DFT results

Q: What does harmonic transition-state theory on optB88-vdW//rev-vdW-DF2 give for ScCl$_3$* dissociation to ScCl$_2$* and Cl* on the Al/Sc-terminated Al$_3$Sc(111) surface at a preadsorbed H coverage of 10.3 nm⁻² (1.16 nm² cell) (remark: the same calculation in rev-vdW-DF2 missed its lab check on clean surfaces' barriers; the barrier may be far too high, as the path may not begin at the reactant's lowest pose; the layer rearranges into a higher form than its reference, and a lower one may exist; may be too fast, as any rise to the separated fragments isn't counted)?
A: The decadic logarithm of the forward rate coefficient in s⁻¹ at 200 °C is 4.1, the decadic logarithm of the forward rate coefficient in s⁻¹ at 300 °C is 5.6, the decadic logarithm of the forward rate coefficient in s⁻¹ at 400 °C is 6.7 and the base-10 logarithm of the reaction probability per incident gas molecule at 300 °C, if not blocked by the layer is 0.0.

Q: What does harmonic transition-state theory on r²SCAN+rVV10//rev-vdW-DF2 give for the reaction N2* → 2 N* on Si-terminated CoSi2(111) precovered with 16.1 Si per nm² (1.12 nm² cell) (remark: the same calculation in rev-vdW-DF2 missed its lab check on clean surfaces' barriers; the surface itself rearranges)?
A: The decadic logarithm of the forward rate coefficient in s⁻¹ at 200 °C is -8.6, the decadic logarithm of the forward rate coefficient in s⁻¹ at 300 °C is -5.5, the decadic logarithm of the forward rate coefficient in s⁻¹ at 400 °C is -3.4 and the log10 of the reactive sticking probability at 300 °C is -18.0.

Task: estimate the harmonic transition-state theory on rev-vdW-DF2 result for the reaction CH3CHCH* → CH2CHCH* + H* on Al-terminated RuAl(100) (remark: this method missed its lab check on barriers).
Answer: decadic logarithm of the forward rate coefficient in s⁻¹ at 200 °C -1.4, decadic logarithm of the forward rate coefficient in s⁻¹ at 300 °C 0.8, decadic logarithm of the forward rate coefficient in s⁻¹ at 400 °C 2.4 and 300 °C reverse rate constant per site at unit coverages, log10(k/s⁻¹) 2.4

Q: What does harmonic transition-state theory on optB88-vdW//rev-vdW-DF2 give for the dissociation of adsorbed Ta(NH$_3$)F$_4$ to adsorbed TaF$_4$ and NH$_3$ on N-terminated ε-TaN(10$\bar{1}$1) (remark: the same calculation in rev-vdW-DF2 missed its lab check on barriers; the barrier may be too low, as DFT didn't follow the whole path)?
A: The decadic logarithm of the forward rate coefficient in s⁻¹ at 200 °C is 5.4, the decadic logarithm of the forward rate coefficient in s⁻¹ at 300 °C is 6.6, the decadic logarithm of the forward rate coefficient in s⁻¹ at 400 °C is 7.5 and the 300 °C reverse rate constant per site at unit coverages, log10(k/s⁻¹) is 1.7.